cubic MgTe2(110)/cubic InP(110) junction by r²SCAN+rVV10 -> interfacial work of separation 0.77 J/m2, minimum interfacial distance 2.49 Å, interface dipole -0.12 eV